## Tl4HgSeS2 (Ibam)
r²SCAN results
electronic permittivity by r2SCAN: 12.26